Calculated properties

Formula & Space group & Functional & Bulk modulus [GPa] \\
\hline
Cl4OTaTl & C2 & r²SCAN+rVV10 & 25 \\